Calculated properties

| Formula | Theory | Energy per unit interface area [J/m²] |
|---|---|---|
| 6H-SiC (0001) covered by TiGe2 | r2SCAN | 1.39 |
| AlN (000-1) covered by HfZn2 | r2SCAN | 0.77 |
| Nb3Pb on Cd2SeTe(001) | r2SCAN | 0.41 |
| SiGe (110) covered by ScRe2 | r2SCAN | 0.31 |
| AlGaN2 (0001) covered by Pt3Zn | r2SCAN | 0.93 |
| AlGaN2 (0001) covered by Ta2B | r2SCAN | 1.55 |
| ZnTe (110) covered by PtGe | r2SCAN | 0.95 |
| β-Ga2O3 (-201) covered by TaCo3 | r2SCAN | 1.38 |